Calculations on TiMnCoSn (space group F4̄3m, No. 216) with DFT (LDA) yield a cell volume per atom of 13.1 Å³/atom.